Within DFT (PBEsol), the point defect Sb_Se in a sheet of MoSSe (1 in 12) (remark: doubtful) is found to have a CBM depth below vacuum of 5.3 eV.

TaMo2CN2 (11-20) [P-6m2] (8.7 Å film) was studied in SevenNet-0 (machine-learned potential), where its γ_surf equals 1.9 J m⁻².

The point defect Ni_Y^{0} (site 1 of 2) in YNiP [P63/mmc] (36-atom cell, from the pure elements) was studied in DFT (PBEsol), where its E_form equals 4.1 eV.

Mg2ZnSSe2 (100) [Cmc21] (6.2 Å film) was studied in hybrid DFT (HSE06), where its CBM depth below vacuum equals 2.9 eV.

Within DFT (r2SCAN), CsCuAs [P-1] is found to have a N(E) within ~0.4 eV of EF of 0.597 states/eV per atom.

Within DFT (PBEsol), V2CrB6 (10-10) [P6/mmm] (13.3 Å film) is found to have a N(E) within ~0.2 eV of EF of 0.506 states/eV per atom, a spin polarisation near the Fermi level of 4.92 % and a highest spin magnetic moment among all atomic sites of 1.070 μB.

Within DFT (PBEsol), Li2In2STe3 [C2] is found to have a computed width of the largest electronic gap close to EF of 1.391 eV and a computed energy gap between occupied and unoccupied states of 1.391 eV.

The point defect V_Nb^{0} (site 2 of 3) in ordered Ta0.375Nb0.625 [P4/mmm] (32-atom cell) was studied in DFT (PBEsol), where its N(E) within ~0.4 eV of EF equals 1.329 states/eV per atom.